First-principles data

Compound  Space group  System  Theory  Remark  Result
SiHN(C(CH3)(NCH3))(CH3)* → SiN(C(CH3)(NCH3))(CH3)* + H* on the Ru(0001) surface  -  -  RPBE//rev-vdW-DF2  -  barrier height from the adsorbed reactant to the transition state 0.33 eV
amorphous SiO2 with 4.1 OH/nm²  -  reaction O-SiPh(OMe)2* + H2O → O-SiPh(OH)(OMe)* + MeOH (co-reactant's ligand exchange; following O-H* + SiPh(OMe)3 → O-SiPh(OMe)2* + MeOH; the grafted Si is bonded to one O of the surface), surface supercell of 1.45 nm²  rev-vdW-DF2//r²SCAN+rVV10  not checked against measurements; one patch of a glass that a learned potential made  energy of adsorption before reaction, with negative values for bound states -0.57 eV; reaction energy from separated reactants to separated products 0.22 eV; reaction energy for the lowest-energy site found, between separated reactants and separated products 0.08 eV; reaction energy from separated reactants to adsorbed products, before desorption -0.06 eV; desorption energy of the volatile product 0.28 eV
the reaction Cu(acac)2* → Cu(acac)* + acac* on Al-terminated θ-CuAl2(001) precovered with 1.6 CH3CH(CH2)CH3 per nm²  -  1.83 nm² cell, acac: acetylacetonate  optB88-vdW//rev-vdW-DF2  the same calculation in rev-vdW-DF2 missed its lab check on clean surfaces' barriers; a bond is so stretched that an adsorbate may be little more than its pieces; the layer rearranges into a lower form than its reference; a pose with a barely broken bond is lower; an adsorbed state may be short-lived; it may split as it lands; the surface itself rearranges; counts from the reactant's rearranged layer; no saddle, as the path falls straight to the products; the top lies below the separated reactants or products  activation energy along the proposed path, from the adsorbed reactant -0.05 eV
tetragonal (P42/nmc) ZrO2 with Ge on 6.25% of the cation sites  -  clamped to the polar phase's (111) plane at -1% biaxial strain, in its own lowest orientation, one quasi-random Zr30Ge2O64 cell  r²SCAN+rVV10  not checked against measurements  mean electronic dielectric constant 5.02
hydroxylated (-111) face of monoclinic-phase ZrO2 with bridge-bonded OH at an areal density of 4.5 nm⁻²  -  band of the O-H stretch of OH bonded to two Zr (6 modes per cell), simulation cell of 1.3 nm²  r²SCAN+rVV10  -  average interatomic distance in the bonds that stretch 0.964 Å; longitudinal interatomic force constant (Cartesian IFC) of the bond 48.3 eV/Å²
clean (111) surface of iridium  -  O atom (bonded to C, and to Ir of the surface) of intact adsorbed CoCp(CO)2, θ = 0.98 nm⁻²  PBEsol ΔSCF on r²SCAN+rVV10 geometries  not checked against measurements; partly dissociated, with a bond stretched by over 18%; at best metastable, as a reacted form is lower  core-level O 1s binding-energy shift (relative to O bonded to C in gaseous CoCp(CO)2, after adding the adsorbate-free surface's work function) -2.84 eV
HfO2:(La,Ta) in the polar Pca2₁ phase, on 6.25% and 6.25% of cation sites respectively  -  stress-free, Hf28La2Ta2O64 SQS supercell, one configuration  r²SCAN+rVV10  not checked against measurements  a-axis lattice constant 5.255 Å; b-axis lattice constant 5.058 Å; cell length c 5.079 Å
gaseous CH2SiH3  -  name: silylmethyl radical  binary-encounter-Bethe (BEB) theory on Hartree-Fock orbitals with an ωB97M-V threshold  not checked against measurements  10 eV total electron ionisation (EI) cross-section 0.0586 Å²; 12 eV total electron ionisation (EI) cross-section 0.232 Å²; 15 eV total electron ionisation (EI) cross-section 0.970 Å²; 20 eV total electron ionisation (EI) cross-section 2.68 Å²; 30 eV total electron ionisation (EI) cross-section 5.10 Å²; 50 eV total electron ionisation (EI) cross-section 6.79 Å²
diamond cubic Si  No. 227  boron–gold defect pair (B_Si–Au_Si), charge +1, spin 1/2, about C3v symmetry, nucleus: Si with 4 Si at 2.35 to 2.36 Å, 5.74 Å from the atom with the most spin, mean of 3 alike  DD-PBE0 on HSE06 geometries  sensitive to the k-mesh  site spin magnetisation (Voronoi-cell integration) 0.012 electrons
InGaZnO4  P2/m  vacancy of O next to interstitial H, with its cations ordered, on the O site with 1 Ga + 3 In neighbours at a mean 2.15 Å, net spin 0 μB at charge +3 and 1 μB at charge +2, in a metastable form at charge +2  HSE  one charge is never the lowest (negative U); the pair isn't bound at some charges; an unsure charge correction; such values missed their lab check  relaxation energy in charge state +3, from the equilibrium geometry of charge state +2 0.91 eV; Huang–Rhys factor in charge state +3, starting from the geometry of charge state +2 35; accepting-mode phonon energy ħΩ for charge state +3, along the +3/+2 configuration coordinate 21 meV; accepting-mode phonon energy ħΩ for charge state +2, along the +3/+2 configuration coordinate 18 meV; free-to-bound emission linewidth at 0 K (hole capture in charge state +2) 0.43 eV
a-Al2O3  -  one Ne atom, in a ring of 5 Al and 5 O atoms at the bottleneck of a single cell, with a closest contact of 2.01 Å (Ne–Al), centered 1.82 Å from the nearest atom in the unperturbed amorphous structure  transition-state theory on r²SCAN+rVV10  not checked against measurements; a learned potential made the glass; uncertain by an order of magnitude or more; a real film may be far more permeable  log₁₀[P/(mol m⁻¹ s⁻¹ Pa⁻¹)] (that cell, dilute gas, 25 °C) -58.2; log₁₀[P/(mol m⁻¹ s⁻¹ Pa⁻¹)] (that cell, dilute gas, 200 °C) -41.9; log₁₀[P/(mol m⁻¹ s⁻¹ Pa⁻¹)] (that cell, dilute gas, 400 °C) -33.7
an extra Mo atom in amorphous Si2N2O  -  charge 0, mean over cells' lowest sites  r²SCAN+rVV10 on r²SCAN geometries  not checked against measurements; a learned potential made the glass; the guest binds to a flaw of the glass in some cells; the glass settled further in some cells  solution energy relative to bulk Mo 2.54 eV; insertion energy relative to an isolated Mo atom -3.44 eV
gas-phase reaction HfI4 + cyclo[NHSiH2NHSiH2] → Hf(NHSiH2NHSiH2I)I3  -  second reactant: a molecular model of a silazane ring of two Si; surface modeled: silicon nitride  r²SCAN-D4//ωB97X-D3(BJ)  not checked against measurements; the new group bends back onto the metal, which a surface may not allow; a structure keeps a stray imaginary mode  H(products) − H(reactants) at 298 K -95.0 kJ/mol
gas-phase ion-pair formation e⁻ + MgCl(NHtBu) → Mg(NHtBu)⁺ (rearranged) + Cl⁻ + e⁻  -  -  B2GP-PLYP-D3(BJ)//ωB97X-D3(BJ)  not checked against measurements  thermochemical onset at 0 K 7.93 eV
gas-phase reaction HfI4 + HF → HfFI3 + HI  -  -  CCSD(T)//PBE0-D3(BJ)  not checked against measurements; the barrier from the reactants' complex may be much higher  HTS − ΣH(separated reactants) at 298 K, one step 14.7 kJ/mol
bare TiN(100)  -  inhibitor layer of methoxytrimethylsilane (bound by SiMe3(OMe) → SiC4H11O* + ½ H2), 1.78 nm² cell  optB88-vdW//r²SCAN+rVV10  r2SCAN+rVV10 missed its lab check on layers' densities and losses; its electronic state is in doubt; this layer may not form  ΔE_rxn per added molecule, 0 → 0.6 nm⁻² -0.76 eV; ΔE_rxn per added molecule, 0.6 → 1.1 nm⁻² -0.91 eV; ΔE_rxn per added molecule, 1.1 → 1.7 nm⁻² -0.99 eV; ΔE_rxn per added molecule, 1.7 → 2.2 nm⁻² -1.08 eV; ΔE_rxn per added molecule, 2.2 → 2.8 nm⁻² -0.09 eV
dissociative electron attachment to gas-phase TiH yielding H⁻ and Ti  -  -  CCSD(T)//ωB97X-D3(BJ)  not checked against measurements; a ground state's spin is unsure  thermochemical onset at 0 K 1.38 eV
SiH2Cl on Ni/Si-terminated NiSi(111) in the presence of preadsorbed CH2CHCH2 (1.7 × 10¹⁴ cm⁻²)  -  A = 1.16 nm²  rev-vdW-DF2  this method missed its lab check on clean surfaces  ΔE_form with SiH4, HCl and H2 gases as the energy reference -1.79 eV; change in adsorption energy relative to the clean surface (positive = weaker binding) -0.02 eV
interstitially incorporated Cu in amorphous GeO2  -  in charge state +1, EF = (E_VBM + E_CBM)/2, averaged over the most favourable site per cell  PBEsol on r²SCAN geometries  not checked against measurements; a learned potential made the glass  solution energy relative to bulk Cu 0.45 eV; insertion energy relative to an isolated Cu atom -3.62 eV
Si dangling bond back-bonded to two O atoms and one Si atom near the SiO2/Si0.75Ge0.25(110) interface (Si0.75Ge0.25 strained to Si)  -  1.4 Å into the amorphous SiO2 from interface 1, total charge 0, reaction: Si• + H2 → Si-H + H  RPBE + transition-state theory with a kT/h prefactor  one path at one site in one model; the released atom ends up bonded, not free; the same calculation in HSE06 missed its lab check  order of magnitude, log10(k/s⁻¹), of the forward rate with zero-point vibrational energy correction at 125 °C 1.1; order of magnitude, log10(k/s⁻¹), of the forward rate with zero-point vibrational energy correction at 400 °C 6.2; log10 kr (s⁻¹, ZPE-corrected, T = 125 °C) 1.8; log10 kr (s⁻¹, ZPE-corrected, T = 400 °C) 6.6
an isolated pair of neutral Mg and Mn atoms  -  lowest electronic state found, spin-unrestricted  scalar-relativistic r²SCAN  -  difference between the numbers of majority- and minority-spin electrons at 0.45 Å 1; difference between the numbers of majority- and minority-spin electrons at 0.5 Å 1; difference between the numbers of majority- and minority-spin electrons at 0.6 Å 1; difference between the numbers of majority- and minority-spin electrons at 0.7 Å 1; difference between the numbers of majority- and minority-spin electrons at 0.8 Å 1; difference between the numbers of majority- and minority-spin electrons at 1.1 Å 1
gaseous SiF  -  name: fluorosilylidyne radical  ωB97X-D3(BJ)  -  ZPE 0.053 eV; harmonic vibrational wavenumber 852 cm^-1
(-111)-oriented monoclinic HfO2 after surface hydroxylation (2.3 × 10¹⁴ terminal and 2.3 × 10¹⁴ bridging OH groups/cm²)  -  O atom (bonded to Ru, and to Hf of the surface; one of 2 alike) of intact adsorbed RuO4, θ = 0.76 nm⁻²  r²SCAN ΔSCF on r²SCAN+rVV10 geometries  its lab check passed, but had no case like this  initial-state component of the O 1s binding energy shift with respect to the substrate line 1.24 eV
CH2NCCH adsorbed on Al/Co-terminated CoAl(110)  -  -  r²SCAN+rVV10//rev-vdW-DF2  the same calculation in rev-vdW-DF2 missed its lab check; the slab's lower magnetic state isn't used  adsorption energy (negative values indicate binding) -3.90 eV; ΔE_form with CH4, NH3 and H2 gases as the energy reference 4.13 eV